First-principles data

Within PBEsol on rescaled r2SCAN geometries, mode I cleavage on (10-11) in molybdenum phosphide (space group P-6m2) (WC-type structure, cut between atomic planes 1.75 Å apart, with Mo outermost on one side and P on the other) (remark: not checked against measurements; may be of another magnetic state) is found to have a work of cleavage into two relaxed (1×1) surfaces of 4.58 J/m², a rigid W_sep (both faces together, unrelaxed) of 5.01 J/m² and a maximum traction under rigid separation (estimated at the r2SCAN peak-traction opening) of 39.3 GPa.

Within r2SCAN+rVV10 on r2SCAN geometries, mode I cleavage on (111) in beryllium telluride (space group F-43m) (cut between atomic planes 2.45 Å apart, with Be outermost on one side and Te on the other) (remark: not checked against measurements; may depend on the slab's thickness) is found to have a work of cleavage into two relaxed (1×1) surfaces of 2.62 J/m² and a rigid W_sep (both faces together, unrelaxed) of 2.81 J/m².